At the r2SCAN+rVV10 level, orthorhombic Bi2O5Si (Cmc2_1) shows a mass per unit volume of 7.97 g/cm³, a decomposition energy (negative if stable) of 2 meV per atom and a cohesion energy of 5.07 eV/atom.
According to r2SCAN meta-GGA, tetragonal AlLiTe2 (I-42d) has a mass per unit volume of 3.98 g/cm³, a decomposition energy (negative if stable) of -57 meV per atom and a cohesion energy of 3.28 eV/atom.
At the r2SCAN meta-GGA level, trigonal AlHf2Mn8Nb (P3m1) shows a mass per unit volume of 8.49 g/cm³, a decomposition energy (negative if stable) of 35 meV per atom, a cohesion energy of 4.19 eV/atom and an electronic density of states at the Fermi level N(E_F) of 0.73 per eV per atom.
At the r2SCAN+rVV10 level, Ni5SbSe2 (I4/mmm) (no spin) shows a mass per unit volume of 7.81 g/cm³, a cohesion energy of 4.35 eV/atom and an electronic density of states at the Fermi level N(E_F) of 0.661 per eV per atom.
According to r2SCAN meta-GGA, orthorhombic ordered W0.9375Mo0.0625Rh3 (Fmm2) has a mass per unit volume of 14.40 g/cm³, a decomposition energy (negative if stable) of 0 meV per atom, a cohesion energy of 6.31 eV/atom and an electronic density of states at the Fermi level N(E_F) of 0.75 per eV per atom.
According to r2SCAN+rVV10, anti-Ruddlesden–Popper Ca4As2O (I4/mmm) has a mass per unit volume of 3.47 g/cm³, a decomposition energy (negative if stable) of -54 meV per atom and a cohesion energy of 4.53 eV/atom.
Experiment gives Ba3V2O8 (R-3m) a density of 5.14 g/cm³ (hexagonal, 298 K). According to r2SCAN+U, Ba3V2O8 (R-3m) has a mass per unit volume of 5.16 g/cm³ and a decomposition energy (negative if stable) of -140 meV per atom.
At the r2SCAN+rVV10 level, monoclinic CaSe3Zn2 (Cc) shows a mass per unit volume of 4.36 g/cm³, a decomposition energy (negative if stable) of 164 meV per atom and a cohesion energy of 3.45 eV/atom.
At the r2SCAN+rVV10 level, SrB2S4 (P21/c) shows a mass per unit volume of 3.02 g/cm³, a decomposition energy (negative if stable) of -16 meV per atom and a cohesion energy of 4.96 eV/atom.
At the vdW-DF-cx level, tetragonal ErGe2Mn2 (I4/mmm) shows a mass per unit volume of 8.78 g/cm³, a decomposition energy (negative if stable) of -24 meV per atom and an electronic density of states at the Fermi level N(E_F) of 0.50 per eV per atom.
According to r2SCAN meta-GGA, tetragonal AgMgZr2 (P4mm) has a mass per unit volume of 6.15 g/cm³, a decomposition energy (negative if stable) of 8 meV per atom, a cohesion energy of 4.09 eV/atom and an electronic density of states at the Fermi level N(E_F) of 0.54 per eV per atom.
According to r2SCAN meta-GGA, hexagonal Ge6HfMn6 (P6/mmm) has a mass per unit volume of 8.58 g/cm³, a decomposition energy (negative if stable) of 8 meV per atom, a cohesion energy of 4.03 eV/atom and an electronic density of states at the Fermi level N(E_F) of 0.25 per eV per atom.
According to r2SCAN meta-GGA, orthorhombic NiSc3Si2 (Pnma) has a mass per unit volume of 3.83 g/cm³, a decomposition energy (negative if stable) of 27 meV per atom, a cohesion energy of 5.14 eV/atom and an electronic density of states at the Fermi level N(E_F) of 0.51 per eV per atom.
At the r2SCAN meta-GGA level, triclinic As4O11Ta2 (P-1) shows a mass per unit volume of 5.58 g/cm³, a decomposition energy (negative if stable) of 36 meV per atom and a cohesion energy of 5.43 eV/atom.
According to r2SCAN meta-GGA, Sc3Bi2Te (P63/mmc) has a mass per unit volume of 7.06 g/cm³, a decomposition energy (negative if stable) of 11 meV per atom, a cohesion energy of 4.17 eV/atom and an electronic density of states at the Fermi level N(E_F) of 0.50 per eV per atom.
At the r2SCAN+rVV10 level, ZnAs (Pbca) shows a mass per unit volume of 6.08 g/cm³, a decomposition energy (negative if stable) of 7 meV per atom and a cohesion energy of 2.56 eV/atom.
According to HSE06 hybrid DFT, Sm3Cu3Sb4 (I-43d) has a mass per unit volume of 8.31 g/cm³ and a decomposition energy (negative if stable) of -31 meV per atom.
At the r2SCAN+rVV10 level, monoclinic Cs2PbTe3 (C2/m) shows a mass per unit volume of 5.18 g/cm³, a decomposition energy (negative if stable) of 126 meV per atom and a cohesion energy of 2.80 eV/atom.
In experiments on F6SnZr (phase not stated), the density is 4.21 g/cm³ (298 K). At the r2SCAN+rVV10 level, monoclinic F6SnZr (P2/c) shows a mass per unit volume of 5.01 g/cm³, a decomposition energy (negative if stable) of -7 meV per atom and a cohesion energy of 5.29 eV/atom.
At the r2SCAN meta-GGA level, Zr4PdCd (P4/mmm) shows a mass per unit volume of 7.59 g/cm³, a decomposition energy (negative if stable) of 1 meV per atom, a cohesion energy of 4.96 eV/atom and an electronic density of states at the Fermi level N(E_F) of 0.72 per eV per atom.
According to r2SCAN+U, triclinic FeO11V3Zn2 (P-1) has a mass per unit volume of 4.14 g/cm³ and a decomposition energy (negative if stable) of 4 meV per atom.
At the r2SCAN meta-GGA level, NdMgGa (P-62m) shows a mass per unit volume of 5.45 g/cm³, a decomposition energy (negative if stable) of -60 meV per atom and an electronic density of states at the Fermi level N(E_F) of 0.11 per eV per atom.
According to r2SCAN meta-GGA, Bi16ZrTi15O56 (P-1) has a mass per unit volume of 7.39 g/cm³, a decomposition energy (negative if stable) of 41 meV per atom and a cohesion energy of 5.49 eV/atom.
According to B3LYP, In8GaSi7O28 (Cm) has a mass per unit volume of 4.95 g/cm³ and a decomposition energy (negative if stable) of 47 meV per atom.
According to r2SCAN+U, majindeite (Mg2Mo3O8) has a mass per unit volume of 5.41 g/cm³ and a decomposition energy (negative if stable) of 68 meV per atom.
At the r2SCAN meta-GGA level, monoclinic GeO5SnSr (C2/c) shows a mass per unit volume of 5.49 g/cm³, a decomposition energy (negative if stable) of -21 meV per atom and a cohesion energy of 5.15 eV/atom.
At the r2SCAN meta-GGA level, cubic BeCd3Te4 (P-43m) shows a mass per unit volume of 5.61 g/cm³, a decomposition energy (negative if stable) of 32 meV per atom and a cohesion energy of 2.52 eV/atom.
According to vdW-DF-cx, triclinic AsSSe2 (P1) has a mass per unit volume of 4.21 g/cm³ and a decomposition energy (negative if stable) of 92 meV per atom.
At the r2SCAN meta-GGA level, triclinic LiO2Tl3 (P-1) shows a mass per unit volume of 8.85 g/cm³, a decomposition energy (negative if stable) of 87 meV per atom and a cohesion energy of 3.15 eV/atom.
At the r2SCAN meta-GGA level, orthorhombic Ag3Ba2In2 (Cmcm) shows a mass per unit volume of 6.80 g/cm³, a decomposition energy (negative if stable) of 47 meV per atom, a cohesion energy of 2.86 eV/atom and an electronic density of states at the Fermi level N(E_F) of 0.49 per eV per atom.
At the r2SCAN meta-GGA level, cubic NiSb3 (Im-3) shows a mass per unit volume of 7.26 g/cm³, a decomposition energy (negative if stable) of 15 meV per atom, a cohesion energy of 3.20 eV/atom and an electronic density of states at the Fermi level N(E_F) of 0.63 per eV per atom.
According to r2SCAN meta-GGA, orthorhombic AgBaLaTe3 (Cmcm) has a mass per unit volume of 6.06 g/cm³, a decomposition energy (negative if stable) of -42 meV per atom and a cohesion energy of 4.18 eV/atom.